{"formula": "N_O defect in a-In-Ga-Zn-O with a cation ratio of In:Ga:Zn = 4:1:1", "case": "charge -1, as a nitride ion, with N bonded to Ga at 2.03 Å, Zn at 2.22 Å, In at 2.34 Å, In at 2.39 Å, In at 2.40 Å, In at 2.58 Å", "xc": "DFT-r2SCAN", "remark": "a learned potential made the glass", "highest harmonic wavenumber of the defect with the host atoms frozen [1/cm]": 521, "Bader charge on that N atom [e]": -1.63}
{"formula": "Cl-doped amorphous In-Ga-O (one Cl_O, In:Ga = 1:5)", "case": "charge +1, as a chloride ion, with Cl bonded to Ga at 2.25 Å, Ga at 2.29 Å", "xc": "DFT-r2SCAN", "remark": "a learned potential made the glass", "highest harmonic wavenumber of the defect with the host atoms frozen [1/cm]": 290, "Bader charge on that Cl atom [e]": -0.55}
{"formula": "interstitial Cl in a non-crystalline In-Ga-Zn mixed oxide (In:Ga:Zn = 3:2:1 by moles of metal)", "case": "charge -1, as a chloride ion, with Cl bonded to Ga at 2.44 Å, In at 2.55 Å, In at 2.69 Å", "xc": "DFT-r2SCAN", "remark": "a learned potential made the glass", "highest harmonic wavenumber of the defect with the host atoms frozen [1/cm]": 305, "Bader charge on that Cl atom [e]": -0.67}
{"formula": "F_i in amorphous InGaZnO4 with a low mass density of 4.75 g/cm³", "case": "q = -1, fluoride, d(F–Zn) = 1.96 Å, 2.15 Å, 2.27 Å", "xc": "DFT-r2SCAN", "remark": "a learned potential made the glass", "highest harmonic wavenumber of the defect with the host atoms frozen [1/cm]": 360, "Bader charge on that F atom [e]": -0.79}
{"formula": "N_O defect in a-In-Ga-Zn-O with a cation ratio of In:Ga:Zn = 2:3:1", "case": "charge -1, as a nitride ion, with N bonded to Ga at 1.88 Å, Zn at 1.90 Å, Zn at 1.92 Å, In at 2.10 Å", "xc": "DFT-r2SCAN", "remark": "a learned potential made the glass", "highest harmonic wavenumber of the defect with the host atoms frozen [1/cm]": 709, "Bader charge on that N atom [e]": -1.55}
{"formula": "N on O's site in amorphous In-Ga-Zn oxide (In:Ga:Zn = 3:1:1)", "case": "charge -1, as a nitride ion, with N bonded to Zn at 1.96 Å, In at 2.09 Å, In at 2.09 Å, In at 2.25 Å", "xc": "DFT-r2SCAN", "remark": "a learned potential made the glass", "highest harmonic wavenumber of the defect with the host atoms frozen [1/cm]": 671, "Bader charge on that N atom [e]": -1.54}
{"formula": "interstitial F in amorphous Ga2O3", "case": "charge -1, as a fluoride ion, with F bonded to Ga at 2.03 Å, Ga at 2.08 Å", "xc": "DFT-r2SCAN", "remark": "a learned potential made the glass", "highest harmonic wavenumber of the defect with the host atoms frozen [1/cm]": 351, "Bader charge on that F atom [e]": -0.80}
{"formula": "Cl-doped amorphous In-Zn-O (one Cl_O, In:Zn = 5:1)", "case": "charge -1, as a chloride ion, with two electrons trapped near it, with Cl bonded to In at 2.48 Å, In at 2.54 Å, In at 2.69 Å, In at 2.72 Å, Zn at 2.85 Å", "xc": "DFT-r2SCAN", "remark": "a learned potential made the glass; in a larger cell the conduction band may take its electrons", "highest harmonic wavenumber of the defect with the host atoms frozen [1/cm]": 308, "Bader charge on that Cl atom [e]": -0.66}
{"formula": "F_O defect in a-In-Ga-Zn-O with a cation ratio of In:Ga:Zn = 2:2:1", "case": "charge +1, as a fluoride ion, with F bonded to Ga at 2.11 Å, In at 2.19 Å, In at 2.21 Å, Zn at 2.42 Å", "xc": "DFT-r2SCAN", "remark": "a learned potential made the glass", "highest harmonic wavenumber of the defect with the host atoms frozen [1/cm]": 369, "Bader charge on that F atom [e]": -0.80}
{"formula": "Cl_O defect in a-In-Ga-Zn-O with a cation ratio of In:Ga:Zn = 1:4:1", "case": "charge -1, as a chloride ion, with two electrons trapped near it, with Cl bonded to Ga at 2.44 Å, Ga at 2.46 Å, Ga at 2.55 Å", "xc": "DFT-r2SCAN", "remark": "a learned potential made the glass; in a larger cell the conduction band may take its electrons", "highest harmonic wavenumber of the defect with the host atoms frozen [1/cm]": 261, "Bader charge on that Cl atom [e]": -0.68}
{"formula": "F_O defect in a-In-Ga-Zn-O with a cation ratio of In:Ga:Zn = 1:1:4", "case": "charge +1, as a fluoride ion, with F bonded to Zn at 2.12 Å, Zn at 2.21 Å, Zn at 2.26 Å, Zn at 2.42 Å", "xc": "DFT-r2SCAN", "remark": "a learned potential made the glass", "highest harmonic wavenumber of the defect with the host atoms frozen [1/cm]": 259, "Bader charge on that F atom [e]": -0.81}
{"formula": "interstitial F in amorphous In-Ga-Zn oxide (In:Ga:Zn = 4:2:3)", "case": "charge -1, as a fluoride ion, with F bonded to In at 2.25 Å, In at 2.28 Å, Zn at 2.29 Å", "xc": "DFT-r2SCAN", "remark": "a learned potential made the glass", "highest harmonic wavenumber of the defect with the host atoms frozen [1/cm]": 309, "Bader charge on that F atom [e]": -0.81}
{"formula": "O_i defect in amorphous In-Ga oxide, cation ratio In:Ga = 1:1", "case": "charge -2, as an oxide ion, with O bonded to Ga at 1.92 Å, Ga at 1.95 Å, In at 2.14 Å", "xc": "DFT-r2SCAN", "remark": "a learned potential made the glass", "highest harmonic wavenumber of the defect with the host atoms frozen [1/cm]": 553, "Bader charge on that O atom [e]": -1.30}
{"formula": "interstitial F in amorphous In-Zn oxide (In:Zn = 1:1)", "case": "charge -1, as a fluoride ion, with F bonded to Zn at 2.18 Å, In at 2.22 Å, In at 2.36 Å, In at 2.46 Å", "xc": "DFT-r2SCAN", "remark": "a learned potential made the glass", "highest harmonic wavenumber of the defect with the host atoms frozen [1/cm]": 366, "Bader charge on that F atom [e]": -0.82}
{"formula": "N on O's site in amorphous In-Ga oxide (In:Ga = 1:2)", "case": "charge -1, as a nitride ion, with N bonded to Ga at 1.86 Å, Ga at 2.00 Å, In at 2.11 Å, In at 2.24 Å", "xc": "DFT-r2SCAN", "remark": "a learned potential made the glass", "highest harmonic wavenumber of the defect with the host atoms frozen [1/cm]": 678, "Bader charge on that N atom [e]": -1.59}
{"formula": "F on O's site in amorphous In-Ga oxide (In:Ga = 2:1)", "case": "charge -1, as a fluoride ion, with two electrons trapped near it, with F bonded to Ga at 1.87 Å, In at 2.25 Å", "xc": "DFT-r2SCAN", "remark": "a learned potential made the glass; in a larger cell the conduction band may take its electrons", "highest harmonic wavenumber of the defect with the host atoms frozen [1/cm]": 433, "Bader charge on that F atom [e]": -0.80}
{"formula": "F_O defect in a-In-Ga-Zn-O with a cation ratio of In:Ga:Zn = 2:1:1", "case": "charge -1, as a fluoride ion, with two electrons trapped near it, with F bonded to Zn at 1.93 Å, Zn at 2.19 Å, In at 2.20 Å, In at 2.47 Å", "xc": "DFT-r2SCAN", "remark": "a learned potential made the glass; in a larger cell the conduction band may take its electrons", "highest harmonic wavenumber of the defect with the host atoms frozen [1/cm]": 403, "Bader charge on that F atom [e]": -0.79}
{"formula": "F_O defect in a-In-Ga-Zn-O with a cation ratio of In:Ga:Zn = 5:1:6", "case": "charge -1, as a fluoride ion, with two electrons trapped near it, with F bonded to In at 2.29 Å, In at 2.37 Å, In at 2.40 Å", "xc": "DFT-r2SCAN", "remark": "a learned potential made the glass; the ion has left its site, so it's more like an interstitial near a neutral vacancy; in a larger cell the conduction band may take its electrons", "highest harmonic wavenumber of the defect with the host atoms frozen [1/cm]": 269, "Bader charge on that F atom [e]": -0.83}
{"formula": "one added water molecule (whole or as two hydroxyls) in amorphous Ga-Zn oxide (Ga:Zn = 1:1)", "case": "charge 0, as two hydroxyls, with O bonded to Ga at 1.88 Å, Ga at 1.98 Å, and O bonded to Ga at 2.00 Å, Ga at 2.14 Å, Ga at 2.20 Å", "xc": "DFT-r2SCAN", "remark": "a learned potential made the glass", "highest harmonic wavenumber of the defect with the host atoms frozen [1/cm]": 3764, "mean q_Bader of that O [e]": -1.29}
{"formula": "N on O's site in amorphous In-Ga-Zn oxide (In:Ga:Zn = 10:1:1)", "case": "charge -1, as a nitride ion, with N bonded to Ga at 1.83 Å, In at 2.14 Å, In at 2.17 Å, In at 2.20 Å", "xc": "DFT-r2SCAN", "remark": "a learned potential made the glass", "highest harmonic wavenumber of the defect with the host atoms frozen [1/cm]": 775, "Bader charge on that N atom [e]": -1.57}
{"formula": "single water molecule incorporated molecularly or as two hydroxyl groups in amorphous indium gallium zinc oxide (In:Ga:Zn = 1:1:2)", "case": "charge 0, as two hydroxyls, with O bonded to Ga at 1.85 Å, Zn at 2.07 Å, and O bonded to Zn at 2.03 Å, In at 2.19 Å, Zn at 2.44 Å", "xc": "DFT-r2SCAN", "remark": "a learned potential made the glass", "highest harmonic wavenumber of the defect with the host atoms frozen [1/cm]": 3674, "mean q_Bader of that O [e]": -1.28}
{"formula": "single water molecule incorporated molecularly or as two hydroxyl groups in amorphous indium gallium zinc oxide (In:Ga:Zn = 1:3:2)", "case": "charge 0, as two hydroxyls, with O bonded to Ga at 1.91 Å, Zn at 2.05 Å, and O bonded to Zn at 2.03 Å, Zn at 2.06 Å, In at 2.17 Å", "xc": "DFT-r2SCAN", "remark": "a learned potential made the glass", "highest harmonic wavenumber of the defect with the host atoms frozen [1/cm]": 3560, "mean q_Bader of that O [e]": -1.27}
{"formula": "F-doped amorphous Ga-Zn-O (one F_O, Ga:Zn = 1:5)", "case": "fluoride-type F with bonds of 1.88 Å to Ga and of 2.03 and 2.35 Å to Zn, defect in the +1 state", "xc": "DFT-r2SCAN", "remark": "a learned potential made the glass", "highest harmonic wavenumber of the defect with the host atoms frozen [1/cm]": 464, "Bader charge on that F atom [e]": -0.80}
{"formula": "Cl_O defect in a-In-Ga-Zn-O with a cation ratio of In:Ga:Zn = 2:1:2", "case": "charge +1, as a chloride ion, with Cl bonded to Zn at 2.52 Å, In at 2.58 Å, Zn at 2.74 Å, In at 2.74 Å", "xc": "DFT-r2SCAN", "remark": "a learned potential made the glass", "highest harmonic wavenumber of the defect with the host atoms frozen [1/cm]": 240, "Bader charge on that Cl atom [e]": -0.65}
{"formula": "F on O's site in amorphous In2O3", "case": "charge +1, as a fluoride ion, with F bonded to In at 2.13 Å, In at 2.14 Å, In at 2.28 Å", "xc": "DFT-r2SCAN", "remark": "a learned potential made the glass", "highest harmonic wavenumber of the defect with the host atoms frozen [1/cm]": 463, "Bader charge on that F atom [e]": -0.80}
{"formula": "F_O defect in a-In-Ga-Zn-O with a cation ratio of In:Ga:Zn = 3:1:2", "case": "charge -1, as a fluoride ion, with two electrons trapped near it, with F bonded to Ga at 1.98 Å, Zn at 2.19 Å, In at 2.42 Å", "xc": "DFT-r2SCAN", "remark": "a learned potential made the glass; in a larger cell the conduction band may take its electrons", "highest harmonic wavenumber of the defect with the host atoms frozen [1/cm]": 347, "Bader charge on that F atom [e]": -0.82}
{"formula": "N_O defect in a-In-Ga-Zn-O with a cation ratio of In:Ga:Zn = 1:2:1", "case": "charge -1, as a nitride ion, with N bonded to Ga at 1.89 Å, In at 2.04 Å, In at 2.14 Å", "xc": "DFT-r2SCAN", "remark": "a learned potential made the glass", "highest harmonic wavenumber of the defect with the host atoms frozen [1/cm]": 755, "Bader charge on that N atom [e]": -1.59}
{"formula": "O_i defect in amorphous In-Zn oxide, cation ratio In:Zn = 1:3", "case": "charge -2, as an oxide ion, with O bonded to Zn at 1.95 Å, Zn at 2.00 Å, Zn at 2.13 Å, In at 2.19 Å", "xc": "DFT-r2SCAN", "remark": "a learned potential made the glass", "highest harmonic wavenumber of the defect with the host atoms frozen [1/cm]": 477, "Bader charge on that O atom [e]": -1.28}
{"formula": "interstitial Cl in a non-crystalline In-Ga-Zn mixed oxide (In:Ga:Zn = 1:3:6 by moles of metal)", "case": "charge -1, as a chloride ion, with Cl bonded to Zn at 2.41 Å, Zn at 2.41 Å, Zn at 2.48 Å", "xc": "DFT-r2SCAN", "remark": "a learned potential made the glass", "highest harmonic wavenumber of the defect with the host atoms frozen [1/cm]": 271, "Bader charge on that Cl atom [e]": -0.68}
{"formula": "Cl_i defect in amorphous In-Zn oxide, cation ratio In:Zn = 1:5", "case": "charge -1, as a chloride ion, with Cl bonded to Zn at 2.38 Å, Zn at 2.44 Å, Zn at 2.66 Å", "xc": "DFT-r2SCAN", "remark": "a learned potential made the glass", "highest harmonic wavenumber of the defect with the host atoms frozen [1/cm]": 268, "Bader charge on that Cl atom [e]": -0.69}
{"formula": "Cl-doped amorphous In-Zn-O (one Cl_O, In:Zn = 1:2)", "case": "charge -1, as a chloride ion, with two electrons trapped near it, with Cl bonded to Zn at 2.19 Å, Zn at 2.66 Å, Zn at 2.71 Å", "xc": "DFT-r2SCAN", "remark": "a learned potential made the glass; the ion has left its site, so it's more like an interstitial near a neutral vacancy; in a larger cell the conduction band may take its electrons", "highest harmonic wavenumber of the defect with the host atoms frozen [1/cm]": 319, "Bader charge on that Cl atom [e]": -0.68}
{"formula": "Cl_i defect in amorphous Ga-Zn oxide, cation ratio Ga:Zn = 5:1", "case": "charge -1, as a chloride ion, with Cl bonded to Ga at 2.34 Å, Ga at 2.42 Å", "xc": "DFT-r2SCAN", "remark": "a learned potential made the glass", "highest harmonic wavenumber of the defect with the host atoms frozen [1/cm]": 292, "Bader charge on that Cl atom [e]": -0.65}